crystal, space group, theory, D_calc [g/cm³], mean NN distance [angstrom], length of lattice vector a [angstrom], c [angstrom], ⟨d⟩ from the Zr site to its 6 NNs [angstrom]
Sr2ZrSnO6, "P4/mmm, No. 123", DFT (PBEsol), 5.845, 2.207, 5.768, 4.108, 2.052